Calculated properties

Crystal; Space group; Case; Theory; Remark; Result
Mg2Si2Bi3Sb; C2; -; SevenNet-l3i5 (machine-learned potential); without LO-TO splitting; highest zone-center phonon 291 cm⁻¹
MgCd3Zn2Se6; P3m1; +0.8% biaxial strain in the (11-20) plane; PBEsol; -; lowest optical phonon at the zone centre (negative if imaginary) 22.45 cm⁻¹